Simulation summary

[r2SCAN meta-GGA] orthorhombic LaYNiCu [#38]: C44 = 12.5 GPa, C55 = 20.9 GPa, C66 = 20.4 GPa